First-principles data

HSE06 gives substitutional Fe on the In site (FeIn) in ordered In<sub>0.125</sub>Al<sub>0.875</sub>N in Cm (ordered alloy) a distance from the Fe atom to its nearest neighbour, N (charge +1) of 1.88 Å, a displacement of the Fe atom from the lattice site (charge +1) of 0.02 Å, a distance from the Fe atom to its nearest neighbour, N (charge 0) of 1.94 Å, a displacement of the Fe atom from the lattice site (charge 0) of 0.02 Å, a distance from the Fe atom to its nearest neighbour, N (charge -1) of 2.02 Å and a displacement of the Fe atom from the lattice site (charge -1) of 0.02 Å.
RPBE//rev-vdW-DF2 gives the reaction 3 Ni(EtCp)2(g) + AlCl3(g) → Ni3Al(s) + 6 cyclo[C(CHCH3)CHCHCHCH](g) + 3/2 H2(g) + 3 HCl(g) (remark: this method missed its lab check, putting depositions too far uphill) an electronic reaction energy of 4.40 eV, a reaction free energy with each gas at 1 bar (200 °C) of -0.99 eV, a reaction free energy with each gas at 1 bar (300 °C) of -1.93 eV and a reaction free energy with each gas at 1 bar (400 °C) of -2.88 eV.
transition-state theory on optB88-vdW//r2SCAN+rVV10 predicts that the reaction Ru(EtCp)2 → C14H17Ru* + H* (by C-H scission; Ru(EtCp)2 = bis(ethylcyclopentadienyl)ruthenium) at a full inhibitor layer of 3-hexyne (bound by hexyne → C6H9* + ½ H2; 3.3 per nm²), less one molecule per cell, on bare Mo(110) (1.54 nm² cell, gas at 10 Pa) (remark: not checked against measurements; with estimated vibrations) has a Arrhenius activation energy of the reaction from the adsorbed state (250 °C) of 0.49 eV, a log10 of the rate constant of the reaction from the adsorbed state in s⁻¹ (250 °C) of 8.2, a log10 of the reverse rate constant in s⁻¹ (250 °C) of 3.5 and a log10 of the reaction probability per collision (250 °C) of -2.7.
HSE06 on r2SCAN geometries gives Ti migration by the vacancy mechanism in TiN in Fm-3m (self-diffusion) (remark: not checked against measurements; a hybrid on so coarse a k-mesh is unreliable in a metal; activation energies built on it missed their lab check) a migration barrier (in all three dimensions) of 3.76 eV.
r2SCAN+rVV10//rev-vdW-DF2 predicts that the reaction NH3* → NH2* + H* on Ru(0001) precovered with 2.9 tmm per nm² (1.02 nm² cell, tmm: trimethylenemethane) (remark: the same calculation in rev-vdW-DF2 missed its lab check on clean surfaces' barriers) has an activation barrier from the adsorbed reactant of 1.12 eV, a reverse activation barrier from the separately adsorbed products of 1.53 eV, an energy of the transition state relative to the gas-phase reactant of 0.67 eV and an energy of the transition state less that on the clean surface, both relative to the gas of 0.74 eV.
CCSD(T)//PBE0-D3(BJ) gives the gas-phase reaction Y(NEtMe)3 → Y(NEtMe)2 + NEtMe (remark: not checked against measurements) a bond dissociation enthalpy at 298 K of 352.8 kJ/mol.
HISS predicts that Hf on C's site in C in Fd-3m (net spin 1 μB at charge +1 and 0 μB at charge 0) (remark: such values missed their lab check) has an emission width at 0 K (electron capture at charge +1) of 0.26 eV and an emission width at 0 K (hole capture at charge 0) of 0.27 eV.
PBE0-D3(BJ) gives gaseous La(SiH3)3 a dipole moment of 2.13 D, a HOMO energy of -6.35 eV, a calculated HOMO-LUMO gap of 3.75 eV, a zero-point energy of 177.4 kJ/mol, a standard entropy at 298 K of 467 J/(mol K) and a harmonic wavenumber of the strongest infrared band of 822 cm-1.
RPBE + transition-state theory with r2SCAN vibrations predicts that an Ir vacancy (VIr) in iridium monosilicide in Pnma (remark: the same calculation in r2SCAN missed its lab check on diffusion in compounds; the perfect crystal would probably distort at 0 K; a lower path may exist; the crystal distorts easily, so it may depend on the cell; an unusually small prefactor, for which the harmonic approximation is untested) has a log10 of the defect's own diffusion coefficient in cm²/s at 300 °C (along b) of -27.2.
HSE06 gives N on Si's site in diamond cubic Si in Fd-3m (remark: this method missed its lab check on levels) a zero phonon line (electron capture at charge +1) of 0.76 eV, a relaxation energy (electron capture at charge +1) of 0.28 eV, a mean phonon energy (electron capture at charge +1) of 21 meV, a lower bound on the Huang Rhys factor (electron capture at charge +1) of 13.7, a classical barrier to nonradiative capture (electron capture at charge +1) of 0.20 eV and an emission peak if radiative (electron capture at charge +1) of 0.48 eV.
harmonic transition-state theory on r2SCAN+rVV10//rev-vdW-DF2 gives the reaction Ru(CH3CH(CH2)CH3)F4* + H* → RuF4* + CH3CH(CH3)CH3* on Al-terminated RuAl(100) (remark: the same calculation in rev-vdW-DF2 missed its lab check on barriers; the saddle is only one stage's, and another may be higher; a much lower path may exist; DFT didn't follow the whole path) a log10 of the forward rate constant in s⁻¹ (200 °C, per site at unit coverages) of 1.1, a log10 of the forward rate constant in s⁻¹ (300 °C, per site at unit coverages) of 3.2, a log10 of the forward rate constant in s⁻¹ (400 °C, per site at unit coverages) of 4.6 and a log10 of the backward rate constant in s⁻¹ (300 °C, per site at unit coverages) of -2.2.
one-shot HSE06 on r2SCAN+rVV10 orbitals and geometries predicts that a freestanding (010)-oriented monoclinic ZrO<sub>2</sub> (P21/c) thin film with a thickness of 12 cation layers (without adsorbed species) (remark: not checked against measurements; the k-mesh can miss a band edge) has an electron affinity (from the bulk band edge, mean of both faces) of 3.48 eV.
r2SCAN + SOC gives Ta<sub>3</sub>S<sub>2</sub> in Aem2 (DFT-r2SCAN optimised structure, c<sub>0</sub> < a<sub>0</sub> < b<sub>0</sub>) (remark: its Fermi surface is small, so slight doping could change this greatly) a product ρλ of resistivity and mean free path (constant mean free path, along a) of 234 ×10⁻¹⁶ Ω m², a product ρλ of resistivity and mean free path (constant mean free path, along b) of 888 ×10⁻¹⁶ Ω m², a product ρλ of resistivity and mean free path (constant mean free path, along c) of 288 ×10⁻¹⁶ Ω m² and a product ρλ of resistivity and mean free path (constant mean free path, from the conductivity's mean over directions) of 338 ×10⁻¹⁶ Ω m².
scalar-relativistic CCSD(T) predicts that a single gas-phase pair of neutral Pd and In atoms (lowest potential curve found, separated-atom asymptote set to zero) (remark: not checked against measurements) has an interaction energy (0.9 Å apart) of 390.6 eV, an interaction energy (1 Å apart) of 252.0 eV, an interaction energy (1.1 Å apart) of 164.1 eV, an interaction energy (1.2 Å apart) of 107.8 eV, an interaction energy (1.3 Å apart) of 70.01 eV and an interaction energy (1.4 Å apart) of 44.46 eV.
r²SCAN gives one impact of a neutral 75 eV Ar atom on free monolayer of h-BN (incident along the normal, aimed at a point 0.1 Å from the highest B atom, on a line that passes 0.10 Å from B at the top and 1.38 Å from N at the top, slab at 0 K, at the moment of the greatest force on the projectile) (remark: not checked against measurements; one trajectory, not a mean) a potential energy (relative to the slab at rest and the projectile far away) of 30.11 eV.
ωB97X-D3(BJ) predicts that gaseous RhO⁺ (triplet, cation of: rhodium monoxide) has a Rh-O distance of 1.633 Å.
r²SCAN gives an O atom (bonded to 3 Zn; 3.12 Å from the defect) at an O vacancy (charge +2; the missing O was bonded to 1 Ga and 2 Zn; nearest metals Ga at 1.8 Å, Zn at 2.6 Å, Zn at 3.0 Å, Zn at 3.3 Å and Zn at 3.5 Å) in amorphous In-Ga-Zn oxide (In:Ga:Zn = 1:3:6) (remark: not checked against measurements; a learned potential made the glass; includes a lasting rearrangement of the glass; without the cell's charged background, about 0.2 eV higher per unit of positive charge; with the core hole its sign may differ) an initial-state O 1s binding-energy shift (relative to its element's mean in the defect-free film) of -0.56 eV and an initial-state O 1s binding-energy shift (relative to the same atom without the defect) of -0.27 eV.
r²SCAN predicts that S substituting for Si at the metastable form of the coincidence interface of Si-terminated NiSi2(111) with N-terminated TiN(111) (substituting for Si 2.1 Å from the interface plane, one solute atom per 0.88 nm², matched at 7:12 surface cells, rotated by 10.9°, TiN strained by -2.8% and -2.8%) (remark: not checked against measurements; an idealized interface, with no sites tried inside the TiN; the clean interface may be only metastable) has a segregation energy from a substitutional site in bulk NiSi2 (negative if bound) of -0.76 eV.
LAK on r2SCAN geometries gives an O atom (bonded to 2 In and 2 Zn; 2.43 Å from the defect) at interstitial H (charge -1; as H on metal; nearest metals Zn at 1.8 Å, In at 1.9 Å, In at 2.8 Å, Zn at 3.1 Å and Ga at 3.3 Å) in amorphous In-Ga-Zn oxide (In:Ga:Zn = 3:1:2) (remark: such values missed their lab check; a learned potential made the glass; usually not the lowest form at this charge) a quadrupole coupling C_Q of ¹⁷O of -2.71 MHz.
transition-state theory on optB88-vdW//r2SCAN+rVV10 gives the reaction [C6H6N]* + Ru(EtCp)2 → EtCp* + [C6H6N]Ru(EtCp) (Ru(EtCp)2 = bis(ethylcyclopentadienyl)ruthenium) at a full inhibitor layer of aniline (bound by aniline + OH* → C6H6N* + H2O; 3.6 per nm²), less one molecule per cell, on OH-covered wurtzite CoO(0001) (5.7 bridging OH/nm²) as a model for the native oxide on Co (1.40 nm² surface unit cell, gas-phase pressure of 10 Pa) (remark: not checked against measurements; from a constrained structure, not a true saddle; this method nearly closes the oxide's gap; with estimated vibrations) a log10 of the net rate per site in s⁻¹, ignoring competing reactions (150 °C) of -30.8, a log10 of the net rate per site in s⁻¹, ignoring competing reactions (250 °C) of -23.5 and a log10 of the net rate per site in s⁻¹, ignoring competing reactions (350 °C) of -19.3.
HISS predicts that V_N near the SiO<sub>2</sub>/Si<sub>3</sub>N<sub>4</sub> interface (a-Si<sub>3</sub>N<sub>4</sub> side, 6.2 Å from interface 2, site with 3 Si nearest neighbors) (remark: one site in one model; a nearby site is lower; a lower state of another sort isn't counted; the same calculation in HSE06 missed its lab check) has a transition level above valence band of amorphous Si3N4 (+1/0) of 2.17 eV.
r²SCAN gives the intrinsic stacking fault on (111) in a random fcc Cu0.75Pd0.25 alloy (without segregation) (remark: rough) an expansion normal to the fault of 0.02 Å.
PBEsol gives a single Cu adatom on Ta(110) with Ti in a quarter of its top layer (remark: the added element's arrangement is assumed) a distance to the nearest Ti atom (at the easiest hop's saddle) of 2.44 Å, a height above the clean surface's outermost atom (at the easiest hop's saddle) of 1.91 Å, a Bader charge (at the easiest hop's saddle) of -0.45 e and a magnitude of its Hirshfeld spin moment (at the easiest hop's saddle) of 0.00 μB.
ωB97M-V//ωB97X-D3(BJ) gives the gas-phase dissociation Mo(NtBu)Me⁺ → MoMe⁺ + NtBu (remark: not checked against measurements) a dissociation energy at 0 K of 4.89 eV.
PBEsol on r2SCAN+rVV10 geometries gives a shorted capacitor of polar (Pca21) Hf0.5Zr0.5O2 (001) on W(110) and under Mo(110) (8 cation planes thick, ordered alloy, bcc W and bcc Mo strained to fit the film, abrupt single-domain model, polarization counted from cubic fluorite) (remark: not checked against measurements) an energy difference between the polarities (polarized up minus down) of 0.14 J/m².
ωB97M-V//r2SCAN+rVV10 predicts that the reaction ZrCl3* + F* + SiCl4(g) → ZrCl4* + SiFCl3(g) at a top Zr atom (originally bonded to already come out onto the surface, 6.4 Å from its site, and has 6 F) on F-covered monoclinic ZrO<sub>2</sub>(-111), 18.0 F atoms/nm² (on a reconstructed surface, cell area 1.33 nm²) (remark: not checked against measurements; a state may be metastable; the surface has many rebuilt forms, and lower ones may exist; the surface is metastable, as it has a lower form) has a reaction energy of the ligand's uptake of -0.04 eV.
r2SCAN+rVV10 gives the reaction SiH4(g) → SiH3* + H* (dissociative adsorption; SiH3 goes to the C atom and H to the Si atom) at an atom of a step's edge and a top atom bonded to it (bare Si and bare C) on otherwise H-covered 4H-SiC(000-1) with bilayer steps (2.62 nm² cell) a zero-point correction to the activation barrier (from the adsorbed state) of 0.02 eV, a zero-point correction to the transition-state energy (relative to the separated reactants) of 0.07 eV, a zero-point correction to the adsorption energy before reaction of 0.05 eV and a zero-point correction to the reaction energy (from the separated reactants to the product) of 0.11 eV.
LAK on r2SCAN geometries gives an In atom (bonded to 6 O; 3.20 Å from the defect) at interstitial H (charge -1; as a hydroxyl; nearest metals In at 2.5 Å, Zn at 2.6 Å, In at 2.7 Å, In at 2.7 Å and In at 3.0 Å) in amorphous In-Ga-Zn-O (In:Ga:Zn = 4:1:1) (remark: such values missed their lab check, which had only other elements; a learned potential made the glass; it may ionize in a larger cell; metals trap two of the electrons, and in HSE06 such forms are almost never as stable as charge +1) a quadrupole coupling C_Q of ¹¹⁵In of 191 MHz.
PBE0-D3(BJ)//ωB97X-D3(BJ) predicts that the gas-phase dissociative electron attachment e⁻ + SiPh(OMe)3 → Si(OMe)3 + Ph⁻ (remark: not checked against measurements) has a thermochemical threshold energy at 0 K of 3.49 eV.
PBE0-D3(BJ)/SMD//B3LYP-D4 gives the aqueous-phase reaction of HF and CH3COOH with the silicon cluster model Si(SiH<sub>3</sub>)F<sub>2</sub>-SiH<sub>3</sub> that breaks the Si–Si bond (associative route in 1 M pre-associated etchant with 3 extra explicit solvent waters, an alternative to the lowest-lying route located) (remark: this method missed its lab check) a Gibbs energy barrier at 25 °C (largest rise from the reactants or any minimum reached first) of 83.0 kJ/mol.
DD-RSH-CAM predicts that substitutional Cu on the Ga site (CuGa) in wurtzite gallium mononitride in P6<sub>3</sub>mc (remark: less sure for a partly filled d or f shell; this method missed its lab check) has a transition level above valence band (+1/0) of 0.33 eV, a transition level below conduction band (+1/0) of 3.31 eV, a transition level above valence band (0/-1) of 1.13 eV and a transition level below conduction band (0/-1) of 2.51 eV.
PBEsol gives Pt on a lattice site (PtAg) in fcc metallic silver (remark: this method missed its lab check) a relaxation volume of -2.5 Å³, a slope of the formation energy with tensile biaxial strain in the (111) plane of 21 meV/% and a slope of the formation energy with tensile strain under uniaxial stress along [100] of 3 meV/%.